DFT results

compound, space group, method, remark, formation energy referenced to the Pm-3m phases of La3GaBr3 and Bi3GaBr3 [meV per atom]
La2BiGaBr3, P4/mmm, DFT (PBEsol), doubtful: the cell and its end members may not have kept one structure, 34.03